## Sn2ZnN (space group P63/mmc)
PBEsol results
average volume per atom: 18 A^3/atom

## KMgTeI (space group P3m1, no. 156)
mBEEF results
average volume per atom: 39 A^3/atom

## YSc₂In₃Te₆ (space group C2/m, no. 12)
HSE06 results
average volume per atom: 32 A^3/atom

## 1T-HfS2 (space group P-3m1), +1.5% biaxial strain in the (0001) plane
LDA results
average volume per atom: 21 A^3/atom